[hybrid DFT (HSE06)] Cd1 Ge1 S4 Tl2 (100) surface [I-42m, tetragonal], film thickness 11.5 Å: electron affinity (EA) = 4.74 eV
[DFT (r2SCAN)] Ge1 Ni5 Si1 [P4/mmm, tetragonal], neutral nickel monovacancy (VNi) (11-fold site), 28 atoms/cell: electronic density of states near the Fermi level (within about 0.4 eV) = 0.441 states/eV per atom
[DFT-LDA] Ag5 Ca2 Zn2 [P4/mmm, tetragonal], neutral calcium self-interstitial (Ca_i), 36-atom supercell, referenced to the pure elements (remark: doubtful: it includes the strain energy of another functional's geometry): ΔE_f = 0.03 eV
[rMS-RPBEl] As5 La1 Y4 (110) surface [C2/m, monoclinic], film thickness 7.8 Å: electron affinity (EA) = 3.24 eV
[rVV10] Pd1 Se3 Sn1 [P21/m, monoclinic]: calculated band-gap energy = 0.00 eV
[DFT (r2SCAN)] hexagonal ZrO [P-62m], B substituting for O, 1 in 18: electronic density of states near the Fermi level (within about 0.4 eV) = 0.194 states/eV per atom
[r²SCAN+D3(BJ)] Mo3 S6 Se2 V1 [Cm, monoclinic], neutral sulfur monovacancy (v_S) (site 6 of 6), 24 atoms/cell: mean outward displacement of first-shell atoms from the defect site = 0.047 angstrom, maximum displacement of a host atom from its unrelaxed position = 0.175 angstrom
[hybrid DFT (HSE06)] TiWCr2N2 [P4mm], O substituting for N (next to 1 Cr, 1 Ti and 4 W), 1 in 8: energy of substitution = -0.57 eV
[DFT (PBEsol)] Al1 Hf1 Pd6 [P4/mmm, tetragonal], silver at the palladium position (AgPd) (next to 4 Hf and 8 Pd), site fraction 1/24 (remark: doubtful): electronic density of states near the Fermi level (within about 0.4 eV) = 0.423 states/eV per atom
[DFT (r2SCAN)] Be4 P3 Rb1 [C2/m, monoclinic]: calculated band-gap energy = 0.97 eV
[DFT (r2SCAN)] Hf6 In2 Ru1 [P-62m, hexagonal], silver at the indium position (AgIn), site fraction 1/6: electronic density of states near the Fermi level (within about 0.4 eV) = 0.988 states/eV per atom
[BEEF-vdW] BaAuZnIn [R3m]: electronic density of states near the Fermi level (within about 0.4 eV) = 0.658 states/eV per atom